O4SrW in Cmc2_1
functional: r2SCAN
net moment: 0.0 μB/atom

AsGaGeO6 in P4_2nm
functional: r2SCAN
bulk modulus: 238 GPa

TaCo4Al3 in I4/mmm, (114) surface
functional: r2SCAN
work function: 4.7 eV

Bi2Br2CuLaO4 in I-4m2
functional: an optimally tuned hybrid (PBE-based, with a spin-orbit correction)
calculated excess of the least direct gap over the band gap, by the optimally tuned hybrid: 0.00 eV

BiLa12Nb3O28 in P1
functional: HSE06
calculated least direct gap: 3.25 eV
calculated band gap with spin-orbit coupling: 3.24 eV
density: 6.33 g/cm³
energy above competing phases: 37 meV/atom

CsLaTi2O6 in P4/mmm
functional: HSE06
calculated band gap: 3.9 eV

CaMnB2O6 in C2/c
functional: r2SCAN
density: 4.08 g/cm³
energy above competing phases: 80 meV/atom
cohesive energy: 6.05 eV/atom

AlMn in I4_1/amd
functional: r2SCAN
density: 4.88 g/cm³
energy above competing phases: 37 meV/atom
cohesive energy: 3.70 eV/atom
states at Fermi level: 0.36 per eV per atom
observed: AlMn (τ (L1_0), P4/mmm): density 5.2 g/cm³

ordered Hg0.5Zn0.5O in R-3m
functional: r2SCAN+rVV10
density: 9.34 g/cm³
energy above competing phases: 49 meV/atom
cohesive energy: 3.04 eV/atom

CsP2RbSn2 in Pmc2_1
functional: HSE06
calculated least direct gap: 1.03 eV
calculated band gap with spin-orbit coupling: 0.79 eV

Sb2Zr in I4/mcm
functional: PBEsol
net moment: 0.0 μB/atom

Co6H5O12 in P2_1/m
functional: r2SCAN
volume: 7 Å³/atom

double perovskite Ba2CdO6Te
functional: r2SCAN
net moment: 0.0 μB/atom

In4AsP3 in P63mc
functional: r2SCAN+rVV10
density: 4.98 g/cm³
energy above competing phases: 8 meV/atom
cohesive energy: 3.38 eV/atom

ordered Ba0.5Ca0.5 in P4/mmm
functional: r2SCAN
volume: 54 Å³/atom

As4BeGe2Zn in I-42m
functional: r2SCAN+rVV10
elongation of the equilibrium shape: 1.02
flatness of the equilibrium shape: 1
share of the equilibrium shape on its main form of face: 48 %
mean surface energy of the equilibrium shape: 0.97 J/m²
formation energy of a 5 nm particle: -0.056 eV per atom
sphericity of the equilibrium shape: 0.95